First-principles data

compound, symmetry, system, method, remark, average electron effective mass [m_e], observed
rhombohedral BaTiO3, R3m, -2.4% biaxial strain in the (0001) plane, vdW-DF-cx, -, 0.67, unstrained BaTiO3 (P4mm): electron mass = 6.5 m_e
Mg2Cd2ZnHgTe6, P1, -, DFT-r2SCAN, -, 0.12, -
Ba₂O₆PbZr, P4/mmm, ε_biax = +2.4% in the (001) plane, rSCAN, -, 0.22, -
1T-SSeSn, -, -, PBE+D3(BJ), -, 0.32, -
B₂InP₃, R3, ε_biax = -1% in the (112̄0) plane, DFT-PBE, doubtful, 0.37, -
Al₅As₄P, R3m, -, DFT (LDA), -, 0.37, -
N₈Si₃Zr₃, R3, -, LAK, -, 1.01, -
S₃SiZn, Cc, -, DFT-PBEsol, doubtful, 0.48, -